First-principles data

Crystal; Symmetry; System; Functional; Remark; Result
InP; -; arsenic on the indium site (As_In), neutral; HSE06 hybrid DFT; from a small supercell, whose images affect the defect strongly; "As-P bond length (4 nearest P atoms) 2.54 angstrom; As–P bond-stretching force constant (4 nearest P neighbours) 3.0 eV/Å²"
pre-reaction complex of the gas-phase ligand exchange SiHCl3 + Al(C2H5)3 → SiCl3CH2CH3 + AlH(C2H5)2; -; singlet; ωB97X-D3(BJ); -; "aluminum–hydrogen distance for the bond that the reaction forms 3.26 angstrom; Al-H Mayer bond order (bond formed by the reaction) 0.00"
alpha-quartz O2Si; -; niobium on the silicon site (Nb_Si), net spin 0 μB at charge +1 and 1 μB at charge 0; r2SCAN meta-GGA; "the carrier changes its orbital on the way; such barriers missed their lab check, and real ones can be far lower"; "Marcus barrier for electron capture in charge state +1 0.25 eV; classical hole-capture energy barrier from the crossing of the configuration-coordinate curves, initial charge 0 1.33 eV; Marcus hole-capture barrier, q = 0 1.06 eV"
rhodium cluster (n = 4) on a monolayer MoTe2 support; -; unreacted with the surface; r²SCAN+rVV10; "this method missed its lab check; the flat form isn't level"; energy of the heaped or upright form less the flat-lying form -0.02 eV
the aqueous cleavage of the Zn-O bond of Zn(OH)(H2O)2-OIn(OH)2(H2O) (a cluster model of an oxide of In, Ga, Zn or Sn, such as IGZO or ITO) by H3PO4; -; 3 further explicit waters, etchant at 1 mol/L, a path on which the metal first binds the new group; PBE0-D3(BJ)/SMD//B3LYP-D4; "this method missed its lab check; includes the metal's uptake of water; the metal may hold too few waters; forms with a further bridge, which can be much lower, were left out"; "relative Gibbs energy of the pre-reactive complex (25 °C, separated reactants as zero) -54.7 kJ mol⁻¹; activation free energy from the separated reactants to the first transition state (Zn–O bond formation) at 25 °C -40.3 kJ mol⁻¹; ΔG of the intermediate vs. separated reactants (bond intact, new ligand other than H2O on the metal, 25 °C) -77.2 kJ mol⁻¹; ΔG of TS2 vs. separated reactants (Zn–O cleavage, 25 °C) -53.4 kJ mol⁻¹; Gibbs energy ΔG of the post-reactive complex relative to the reactants at infinite separation (25 °C) -62.0 kJ mol⁻¹"
cubic O3Sc2; Ia-3, No. 206; carbon on the scandium site (C_Sc), on the 24d site with 6 O neighbours at a mean 2.12 Å; DD-RSH-CAM; "the host's gap may be too wide; this method missed its lab check"; "(−1/+1) level relative to the valence band maximum 4.82 eV; (−1/+1) level's depth below the conduction band minimum 2.46 eV"
intermediate in the aqueous cleavage of the Si-Si bond of Si(SiH3)2(OH)-SiH3 (a cluster model of silicon) by F⁻; -; "3 further explicit waters, etchant at 1 mol/L, associative path; at this point: adduct"; ωB97M-V/SMD//B3LYP-D4; -; "Si-Si Wiberg bond order (bond to the leaving group) 0.95; central Si atomic charge (IAO) 0.60 e; q_IAO(leaving Si) 0.36 e; WBI of the newly formed Si–F bond 0.35"
MgO/BeO superlattice (rock salt, (001) orientation); -; 3 and 1 cation planes in turn, stress-free, space group P21, pseudocubic axes a ≤ b; r²SCAN+rVV10; "not checked against measurements; functionals give different space groups"; "mean Mg polar displacement along the a axis 0.000 angstrom; average polar shift of Mg in the b direction 0.074 angstrom; average polar displacement of Mg along c 0.000 angstrom; ionic polarization P_ion (nominal charges) 27.7 μC/cm²"
W-O bond breaking by acid hydrolysis (H3O⁺, aqueous) in the WO2(OH)-OWO2OH cluster model of WO3; -; 3 further explicit waters, etchant at 1 mol/L, hydrolysis; B3LYP-D4/C-PCM; "this method missed its lab check; probably too high, as the hydronium must stay beside the bond; the metal has fewer neighbors than in many solids, so may react far more easily than its film; the metal may hold too few waters; ωB97M-V's barriers on metals are below measured ones; forms with a further bridge, which can be much lower, were left out"; G(top) − G(bottom) at 25 °C for the two points that set the ωB97M-V barrier 48.9 kJ mol⁻¹
wurtzite-type GaN with zinc substituted on 8.33% and hafnium on 8.33% of the cation sites; -; (0001) film at 0% biaxial strain, one quasi-random Ga40Zn4Hf4N48 cell, single domain; r²SCAN+rVV10; not checked against measurements; "piezoelectric tensor component e33 1.19 C/m²; piezoelectric tensor component e31 -0.51 C/m²; piezoelectric tensor component e15 -0.29 C/m²; e31,f piezoelectric coefficient of a substrate-clamped film -0.89 C/m²"
antipolar orthorhombic (Pbca) ZrO2 with Sr on 6.25% of the cation sites and compensating vacancies on 3.12% of the O sites, with the dopants filling adjacent cation planes in turn, normal to the polar phase's c axis; -; stress-free, Zr30Sr2O62 cell; r²SCAN+rVV10; not checked against measurements; "shortest pseudocubic lattice parameter 5.057 angstrom; intermediate edge length of the pseudocubic cell 5.135 angstrom; max(apc, bpc, cpc) 5.274 angstrom"
bixbyite In2O3; Ia-3, No. 206; gallium–fluorine complex (Ga_In–F_O), charge +1, on the In site with 6 O at 2.13 to 2.23 Å, atom: Ga with 5 O at 1.90 to 2.09 Å, part of the defect; r²SCAN ΔSCF; such values missed their lab check, which had only other elements; "Ga 2p core-level binding energy shift relative to substitutional Ga on the In site in charge state 0 0.56 eV; initial-state Ga 2p binding-energy shift with respect to the Ga_In defect with charge 0 0.58 eV; core-hole screening contribution to the Ga 2p binding-energy shift with respect to substitutional Ga_In with charge 0 -0.02 eV"
AlN; F-43m; Ge on Al's site at the intrinsic stacking fault on (111), charge +1, relative to its site in the bulk on the polar fault's lower-energy side; r²SCAN (VASP); "not checked against measurements; uncertain by about 0.02 eV from the potential step across the fault"; "E_seg (hexagonal stacking, 0.3 Å from the fault midplane toward the cation face) 0.308 eV; relative defect energy ΔE at a hexagonal (h) site 2.2 Å from the fault mid-plane towards the anion-polar face 0.470 eV; E_seg (cubic stacking, 2.8 Å from the fault midplane toward the cation face) 0.088 eV; segregation energy E_seg (negative if favorable) in locally cubic stacking, 4.7 Å from the fault center on the anion-face side 0.511 eV; segregation energy E_seg (negative if favorable) in locally cubic stacking, 12.3 Å from the fault center on the anion-face side 0.514 eV"
Cu solute at the Σ9(221)[1-10] STGB in fcc Rh; -; substituting for Rh 2.4 Å from the boundary plane, one solute atom per 0.87 nm²; r2SCAN meta-GGA; this method missed its lab check; energy change on moving the solute from a substitutional site in bulk Rh to the segregation site -0.08 eV
low-density a-InGaZnO4 model with ρ = 5.53 g·cm⁻³; -; "H atom (neighbours In at 1.94 Å (which has 4 O), In at 1.97 Å (4 O); nearest O at 2.66 and 2.71 Å) at an O vacancy holding one H (charge +1; as H on metal; the missing O was bonded to 4 In; nearest metals In at 2.2 Å, In at 2.3 Å, In at 2.5 Å, In at 2.5 Å and Ga at 3.5 Å)"; r2SCAN meta-GGA; "such values missed their lab check, which had only other elements; a learned potential made the glass"; "C_Q (e²qQ/h) of ²H -0.030 MHz; ηQ 0.74"
pristine p(2×2)-reconstructed Si(100) with buckled dimers; -; C atom (bonded to 3 H and F) of intact adsorbed CH3F, coverage 0.85 per nm²; r²SCAN+rVV10; -; "length of the shortest carbon–hydrogen bond 1.08 angstrom; C-H bond length (max) 1.09 angstrom; C–F bond length 1.46 angstrom; vertical distance above the highest heavy atom of the adsorbate-free surface 1.4 angstrom"
indium interstitial in amorphous Ta2N; -; relaxed from the largest voids, mean over sites; RPBE on r²SCAN geometries; "the same calculation in r2SCAN missed its lab check; a learned potential made the glass; other atoms move most in some hops; single hops understate the barrier to diffusion"; "activation energy of the lowest-barrier elementary jump 1.79 eV; solution energy at the transition state of the lowest-barrier hop (bulk In reference) 3.34 eV"
gas-phase dissociative ionization e⁻ + AlMe(SH) → Al(SH) + CH3⁺ + 2 e⁻; -; -; B2GP-PLYP-D3(BJ)//ωB97X-D3(BJ); not checked against measurements; thermochemical threshold Eth(0 K) 11.46 eV
Si(OEt)4 adsorbed on fluorinated wurtzite ZnO(10-10), with 11.9 F per nm²; -; coverage 0.50 per nm², intact; r²SCAN+rVV10; "not checked against measurements; the surface is metastable, as it has a lower form; a bond of the surface opens"; adsorption energy E_ads (negative = exothermic) -1.98 eV
NiAl; Pm-3m; Hf on Al's site; r2SCAN meta-GGA; -; "net Bader charge of hafnium 1.49 e; Hf magnetic moment 0.0 Bohr magnetons; defect relaxation volume 9.5 Å^3; closest Hf-Ni contact 2.55 angstrom; closest Hf-Al contact 2.91 angstrom"
amorphous multicomponent oxide with In, Ga and Zn cations in a mole ratio of 3:1:2; -; "O atom (bonded to 2 In and 2 Zn; 2.73 Å from the defect) at an O vacancy holding one H (charge +1; as H on metal; the missing O was bonded to 4 In; nearest metals In at 2.0 Å, In at 2.3 Å, In at 2.4 Å, In at 2.4 Å and In at 3.4 Å)"; LAK on r²SCAN geometries; "such values missed their lab check; a learned potential made the glass; the structure isn't a minimum in HSE06; includes a lasting rearrangement of the glass"; ¹⁷O C_Q -1.50 MHz
MoH(EtCp)2 adsorbed on Mo(110); -; -; rev-vdW-DF2; -; maximum Mo–H bond distance in the adsorbate 2.11 angstrom
gas-phase dissociative electron attachment e⁻ + ZnMe(OPh) → Zn(OPh) + CH3⁻; -; -; B2GP-PLYP-D3(BJ)//ωB97X-D3(BJ); not checked against measurements; thermochemical threshold Eth(0 K) 3.22 eV
wurtzite GaN; P63mc; B migration by the interstitial mechanism, path: the lowest for long-range travel within one plane, charge +1; r2SCAN meta-GGA; "a rival form or path lies close; not checked against measurements"; "diffusion barrier at -1.5% volume change under isotropic (hydrostatic) strain 1.317 eV; diffusion barrier at +1.5% volume change under isotropic (hydrostatic) strain 1.499 eV; migration energy at -2% biaxial strain in the (001) plane 0.814 eV; migration energy at +2% biaxial strain in the (001) plane 1.895 eV; minimum hopping barrier among orientations at ε = -1% under uniaxial stress σ ∥ [100] 1.291 eV; minimum hopping barrier among orientations at ε = +1% under uniaxial stress σ ∥ [100] 1.498 eV"